formula; case; method; remark; result
loss of one I atom from adsorbed CH3CH2I to the Rh(111) surface, leaving C2H5* and I*, at an iodine precoverage of 5.0 atoms per nm²; supercell area of 1.01 nm²; harmonic transition-state theory on RPBE//rev-vdW-DF2; the reactant is unbound in this method, so this means little; "log10(k_1/s⁻¹), forward step, T = 200 °C 2.7; log10(k_1/s⁻¹), forward step, T = 300 °C 4.6; log10(k_1/s⁻¹), forward step, T = 400 °C 5.9"
reaction Al(EtCp)* → Al* + (EtCp)* on Al-terminated NiAl(100); -; harmonic transition-state theory on optB88-vdW//rev-vdW-DF2; "the same calculation in rev-vdW-DF2 missed its lab check on barriers; an adsorbate's ring lies on the surface, and has nearly left its metal; the barrier may be far too high, as the path may not begin at the reactant's lowest pose"; "log10(k_1/s⁻¹), forward step, T = 200 °C 8.0; log10(k_1/s⁻¹), forward step, T = 300 °C 9.1; log10(k_1/s⁻¹), forward step, T = 400 °C 9.9"
the reaction Al(acac)(CH3)2* → Al(acac)(CH3)* + CH3* on Pt(111); acac: acetylacetonate; harmonic transition-state theory on r2SCAN+rVV10//rev-vdW-DF2; "the same calculation in rev-vdW-DF2 missed its lab check on barriers; a bond is so stretched that an adsorbate may be little more than its pieces"; "log10(k_1/s⁻¹), forward step, T = 200 °C 9.9; log10(k_1/s⁻¹), forward step, T = 300 °C 10.6; log10(k_1/s⁻¹), forward step, T = 400 °C 11.1"
AlH(CH3)2* → Al(CH3)2* + H* step on Al-terminated Al3Ti(110) at a N(CH3)2 precoverage of 3.6 nm⁻²; supercell area of 1.4 nm²; harmonic transition-state theory on optB88-vdW//rev-vdW-DF2; "the same calculation in rev-vdW-DF2 missed its lab check on clean surfaces' barriers; the layer rearranges into a higher form than its reference, and a lower one may exist; an adsorbed state may be short-lived; it may split as it lands; only an estimate, as no saddle converged"; "log10(k_1/s⁻¹), forward step, T = 200 °C 11.6; log10(k_1/s⁻¹), forward step, T = 300 °C 11.7; log10(k_1/s⁻¹), forward step, T = 400 °C 11.8"
loss of one H atom from adsorbed CH3CH(CH3)OH to the Ir(111) surface, leaving CH3C(CH3)OH* and H*, at a CO precoverage of 7.8 per nm²; supercell area of 1.03 nm²; harmonic transition-state theory on optB88-vdW//rev-vdW-DF2; "the same calculation in rev-vdW-DF2 missed its lab check on clean surfaces' barriers; the layer rearranges into a higher form than its reference, and a lower one may exist; the barrier may be too high, as the path starts above the reactants' lowest state; the barrier may be too low, as DFT didn't follow the whole path; may be too fast, as any rise to the separated fragments isn't counted"; "log10(k_1/s⁻¹), forward step, T = 200 °C 6.6; log10(k_1/s⁻¹), forward step, T = 300 °C 7.8; log10(k_1/s⁻¹), forward step, T = 400 °C 8.6"
Me-amd ligand loss from AlH2(Me-amd)* to give AlH2* and Me-amd* on RuAl(110) with Al/Ru termination; Me-amd: N,N'-dimethylacetamidinate; harmonic transition-state theory on rev-vdW-DF2; "this method missed its lab check on barriers; only an estimate, as no saddle converged; further bonds break past the saddle"; "log10(k_1/s⁻¹), forward step, T = 200 °C -6.1; log10(k_1/s⁻¹), forward step, T = 300 °C -3.4; log10(k_1/s⁻¹), forward step, T = 400 °C -1.4; log₁₀(k_−1/s⁻¹), reverse step, per site with θ = 1 for each reacting adsorbate, T = 300 °C 5.5; log10 of the reactive sticking coefficient at 300 °C 0.0"
H2* + O* → OH* + H* on the silicon-terminated (110) surface of Mo5Si3; -; harmonic transition-state theory on optB88-vdW//rev-vdW-DF2; "the same calculation in rev-vdW-DF2 missed its lab check on barriers; DFT didn't follow the whole path"; "log10 of the forward reaction rate per site in s⁻¹ at unit coverages and 200 °C -0.8; log10 of the forward reaction rate per site in s⁻¹ at unit coverages and 300 °C 0.9; log10 of the forward reaction rate per site in s⁻¹ at unit coverages and 400 °C 2.1; log₁₀(k_−1/s⁻¹), reverse step, per site with θ = 1 for each reacting adsorbate, T = 300 °C 3.1"
reaction Ni(CH2CHCH2)(Cp)* → Ni(Cp)* + CH2CHCH2* on Ni-terminated δ-Ni2Si(100) (axes b < a < c) precovered with 22.9 Ni per nm²; supercell area of 1.05 nm²; harmonic transition-state theory on rev-vdW-DF2; "this method missed its lab check on clean surfaces' barriers; an adsorbate's ring lies on the surface, and has nearly left its metal; an adsorbed state may be short-lived; the barrier may be too high, as the path starts above the reactants' lowest state; the program warned about an electronic state; no saddle was found on the path; may be too fast, as any rise to the separated fragments isn't counted"; "log10(k_1/s⁻¹), forward step, T = 200 °C 9.5; log10(k_1/s⁻¹), forward step, T = 300 °C 10.3; log10(k_1/s⁻¹), forward step, T = 400 °C 10.8"
SiFCH3* dissociation to SiCH3* and F* on Mo/Si-terminated t-MoSi2(110); -; harmonic transition-state theory on rev-vdW-DF2; this method missed its lab check on barriers; "log10(k_1/s⁻¹), forward step, T = 200 °C 6.9; log10(k_1/s⁻¹), forward step, T = 300 °C 7.8; log10(k_1/s⁻¹), forward step, T = 400 °C 8.5; log₁₀(k_−1/s⁻¹), reverse step, per site with θ = 1 for each reacting adsorbate, T = 300 °C 8.2"
loss of one H atom from adsorbed HCOOH to the Mo(321) surface, leaving COOH* and H*, at a CH2CHCH2 precoverage of 2.7 per nm²; supercell area of 1.11 nm²; harmonic transition-state theory on r2SCAN+rVV10//rev-vdW-DF2; "the same calculation in rev-vdW-DF2 missed its lab check on clean surfaces' barriers; the barrier may be too high, as the path starts above the reactants' lowest state"; "log10(k_1/s⁻¹), forward step, T = 200 °C 7.2; log10(k_1/s⁻¹), forward step, T = 300 °C 8.2; log10(k_1/s⁻¹), forward step, T = 400 °C 9.0; log₁₀(k_−1/s⁻¹), reverse step, per site with θ = 1 for each reacting adsorbate, T = 300 °C 2.4"
reaction Cu(dmap)* → Cu* + dmap* on Al/Cu-terminated θ-CuAl2(101); dmap: 1-dimethylamino-2-propoxide; harmonic transition-state theory on r2SCAN+rVV10//rev-vdW-DF2; the same calculation in rev-vdW-DF2 missed its lab check on barriers; "log10(k_1/s⁻¹), forward step, T = 200 °C 7.4; log10(k_1/s⁻¹), forward step, T = 300 °C 8.3; log10(k_1/s⁻¹), forward step, T = 400 °C 9.0; log₁₀(k_−1/s⁻¹), reverse step, per site with θ = 1 for each reacting adsorbate, T = 300 °C 8.3"
ALD surface step BH3* + F* → BH2* + HF* on Ru(0001) with 11.8 nm⁻² of preadsorbed F; supercell area of 1.02 nm²; harmonic transition-state theory on r2SCAN+rVV10//rev-vdW-DF2; "the same calculation in rev-vdW-DF2 missed its lab check on clean surfaces' barriers; only an estimate, as no saddle converged"; "log10 of the forward reaction rate per site in s⁻¹ at unit coverages and 200 °C 2.3; log10 of the forward reaction rate per site in s⁻¹ at unit coverages and 300 °C 4.2; log10 of the forward reaction rate per site in s⁻¹ at unit coverages and 400 °C 5.6"
bond-breaking step that turns adsorbed SiH2F into adsorbed SiH2 plus fluorine adatom on Co/Si-terminated CoSi2(110); -; harmonic transition-state theory on optB88-vdW//rev-vdW-DF2; the same calculation in rev-vdW-DF2 missed its lab check on barriers; "log10(k_1/s⁻¹), forward step, T = 200 °C 4.9; log10(k_1/s⁻¹), forward step, T = 300 °C 6.3; log10(k_1/s⁻¹), forward step, T = 400 °C 7.3; log₁₀(k_−1/s⁻¹), reverse step, per site with θ = 1 for each reacting adsorbate, T = 300 °C 8.5"
adsorbed Hf(CH3O) reacting with adsorbed H to give adsorbed Hf and adsorbed CH3OH on Si-terminated HfSi(210) (axes b < c < a); -; harmonic transition-state theory on optB88-vdW//rev-vdW-DF2; "the same calculation in rev-vdW-DF2 missed its lab check on barriers; the saddle is only one stage's, and another may be higher; the barrier may be too low, as DFT didn't follow the whole path; DFT didn't follow the whole path"; "log10 of the forward reaction rate per site in s⁻¹ at unit coverages and 200 °C -12.8; log10 of the forward reaction rate per site in s⁻¹ at unit coverages and 300 °C -8.2; log10 of the forward reaction rate per site in s⁻¹ at unit coverages and 400 °C -4.9; log₁₀(k_−1/s⁻¹), reverse step, per site with θ = 1 for each reacting adsorbate, T = 300 °C 6.7"
reaction Cu(vtms)* → Cu* + vtms* on Al/Cu-terminated η2-CuAl(001) (axes b < c < a); vtms: vinyltrimethylsilane, SiC5H12; harmonic transition-state theory on rev-vdW-DF2; "this method missed its lab check on barriers; DFT didn't follow the whole path"; "log10(k_1/s⁻¹), forward step, T = 200 °C 7.9; log10(k_1/s⁻¹), forward step, T = 300 °C 8.7; log10(k_1/s⁻¹), forward step, T = 400 °C 9.2; log₁₀(k_−1/s⁻¹), reverse step, per site with θ = 1 for each reacting adsorbate, T = 300 °C 7.7"
the reaction Al(CH3)* + H* → Al* + CH4* on Al-terminated Ni2Al3(10-11); -; harmonic transition-state theory on r2SCAN+rVV10//rev-vdW-DF2; the same calculation in rev-vdW-DF2 missed its lab check on barriers; "log10 of the forward reaction rate per site in s⁻¹ at unit coverages and 200 °C -7.2; log10 of the forward reaction rate per site in s⁻¹ at unit coverages and 300 °C -3.7; log10 of the forward reaction rate per site in s⁻¹ at unit coverages and 400 °C -1.2; log₁₀(k_−1/s⁻¹), reverse step, per site with θ = 1 for each reacting adsorbate, T = 300 °C -1.5"
reaction Ta((CH3)3CN)(N(CH3)2)3* → Ta(CH3C(CH2)(CH3)N)(N(CH3)2)3* + H* on N-terminated ε-TaN(10-11); -; harmonic transition-state theory on RPBE//rev-vdW-DF2; -; "log10(k_1/s⁻¹), forward step, T = 200 °C 7.2; log10(k_1/s⁻¹), forward step, T = 300 °C 8.1; log10(k_1/s⁻¹), forward step, T = 400 °C 8.8; log₁₀(k_−1/s⁻¹), reverse step, per site with θ = 1 for each reacting adsorbate, T = 300 °C 2.5; log10 of the reactive sticking coefficient at 300 °C -6.4"